{"formula": "NiAs-type PtSn", "sg": "P6_3/mmc", "xc": "PBE", "near-Fermi-level density of states (DOS, window half-width ≈ 0.2 eV) [states/eV per atom]": 0.362, "⟨vF⟩ [10⁵ m/s]": 9.744}
{"formula": "TaC", "case": "(110) film, about 9 Å thick, with V for the outermost Ta", "xc": "r²SCAN", "near-Fermi-level density of states (DOS, window half-width ≈ 0.2 eV) [states/eV per atom]": 0.397}
{"formula": "niobium(IV) oxide", "sg": "P6_3/mmc", "xc": "PBE+D3(BJ)", "near-Fermi-level density of states (DOS, window half-width ≈ 0.2 eV) [states/eV per atom]": 0.695}
{"formula": "TiMoSi4", "sg": "F222", "case": "(110) slab, 4.1 Å film", "xc": "PBEsol", "near-Fermi-level density of states (DOS, window half-width ≈ 0.2 eV) [states/eV per atom]": 0.487}
{"formula": "Nb", "sg": "Im-3m", "case": "(110) surface, 9.2 Å film", "xc": "optB86b-vdW", "near-Fermi-level density of states (DOS, window half-width ≈ 0.2 eV) [states/eV per atom]": 1.301}
{"formula": "HfMo2Si6", "sg": "C222", "xc": "PBEsol", "near-Fermi-level density of states (DOS, window half-width ≈ 0.2 eV) [states/eV per atom]": 0.284}
{"formula": "TiVSi4", "sg": "F222", "case": "(110) slab, 8.1 Å film", "xc": "WC", "near-Fermi-level density of states (DOS, window half-width ≈ 0.2 eV) [states/eV per atom]": 0.634}
{"formula": "Pt3Se4Te2", "sg": "P3m1", "case": "ultrathin sheet, 1 layer", "xc": "rev-vdW-DF2", "near-Fermi-level density of states (DOS, window half-width ≈ 0.2 eV) [states/eV per atom]": 0.270}
{"formula": "ordered NiSb0.5As0.5", "sg": "P-6m2", "case": "(11-20) slab, 5.6 Å film", "xc": "r²SCAN", "remark": "doubtful", "near-Fermi-level density of states (DOS, window half-width ≈ 0.2 eV) [states/eV per atom]": 0.665}
{"formula": "D022 titanium trialuminide", "case": "(100) slab, 7.6 Å film", "xc": "PBE", "near-Fermi-level density of states (DOS, window half-width ≈ 0.2 eV) [states/eV per atom]": 0.735}
{"formula": "MnP-type iridium monosilicide", "sg": "Pnma", "case": "(001) slab, 12.6 Å film", "xc": "PBEsol", "near-Fermi-level density of states (DOS, window half-width ≈ 0.2 eV) [states/eV per atom]": 0.481}
{"formula": "lutetium nickel borocarbide", "sg": "I4/mmm", "case": "(100) slab, 5.1 Å film", "xc": "r²SCAN", "near-Fermi-level density of states (DOS, window half-width ≈ 0.2 eV) [states/eV per atom]": 0.490}
{"formula": "W6Mo", "sg": "C2/m", "case": "(110) slab, 8.6 Å film", "xc": "revPBE", "near-Fermi-level density of states (DOS, window half-width ≈ 0.2 eV) [states/eV per atom]": 0.769}
{"formula": "PdAu", "case": "slab cut parallel to the (11-20) plane, about 7 Å thick ({110} on the underlying cubic axes), with Pt for the outermost Pd", "xc": "PBE", "remark": "doubtful", "near-Fermi-level density of states (DOS, window half-width ≈ 0.2 eV) [states/eV per atom]": 0.960}
{"formula": "PtSn4", "sg": "Ccce", "case": "(001) slab, 9.6 Å film", "xc": "rev-vdW-DF2", "remark": "doubtful", "near-Fermi-level density of states (DOS, window half-width ≈ 0.2 eV) [states/eV per atom]": 0.546}
{"formula": "nickel monoselenide", "sg": "P4/nmm", "xc": "PBE+D3(BJ)", "near-Fermi-level density of states (DOS, window half-width ≈ 0.2 eV) [states/eV per atom]": 1.067, "⟨vF⟩ [10⁵ m/s]": 3.153}
{"formula": "calcium pernitride", "case": "slab cut parallel to the (100) plane, about 9 Å thick, with Ba for the outermost Ca", "xc": "PBE", "near-Fermi-level density of states (DOS, window half-width ≈ 0.2 eV) [states/eV per atom]": 0.619}
{"formula": "Fe2Co3", "sg": "I4/mmm", "case": "(001) slab, 14.2 Å film", "xc": "PBE", "near-Fermi-level density of states (DOS, window half-width ≈ 0.2 eV) [states/eV per atom]": 0.664, "near-EF spin polarization [%]": -56.69, "largest on-site spin moment [μ_B]": 2.701}
{"formula": "Mo3CrN4", "sg": "P-6m2", "case": "(11-20) slab, 4.2 Å film", "xc": "r²SCAN", "remark": "doubtful", "near-Fermi-level density of states (DOS, window half-width ≈ 0.2 eV) [states/eV per atom]": 0.414}
{"formula": "Zr2CN", "sg": "R-3m", "xc": "LDA", "near-Fermi-level density of states (DOS, window half-width ≈ 0.2 eV) [states/eV per atom]": 0.257, "⟨vF⟩ [10⁵ m/s]": 8.099}
{"formula": "YTaC2", "sg": "R-3m", "xc": "PBE", "near-Fermi-level density of states (DOS, window half-width ≈ 0.2 eV) [states/eV per atom]": 0.164}
{"formula": "Ir2Ni", "case": "slab cut parallel to the (0001) plane, about 13 Å thick ({111} on the underlying cubic axes), with Pd for the outermost Ir", "xc": "PBE", "near-Fermi-level density of states (DOS, window half-width ≈ 0.2 eV) [states/eV per atom]": 1.479, "near-EF spin polarization [%]": -28.88, "largest on-site spin moment [μ_B]": 0.452}
{"formula": "ordered W0.5Mo0.5Te2", "sg": "Pmn2_1", "case": "ultrathin sheet, 3 layers", "xc": "PBE", "near-Fermi-level density of states (DOS, window half-width ≈ 0.2 eV) [states/eV per atom]": 0.242}
{"formula": "MoCrAl", "sg": "I4mm", "case": "(110) slab, 8.8 Å film", "xc": "PW91", "remark": "doubtful", "near-Fermi-level density of states (DOS, window half-width ≈ 0.2 eV) [states/eV per atom]": 0.786}